DFT results

With r2SCAN on r2SCAN+rVV10 geometries, we obtain for a surface O atom (bonded to 2 Hf, and to Si of the adsorbate; 0.1 Å above the adsorbate-free surface's top heavy atom) beside reacted SiHMe3 (split into C3H9Si (on Hf and O) and H (on Hf)) on bare m-HfO₂(001) surface (adsorption density 0.95 nm⁻²) (remark: the surface is metastable, as it has a lower form; other products may be lower) a Q_Bader of O (ground state) of -1.50 e and a Bader charge of O with the core hole (hole charge included) of -0.88 e.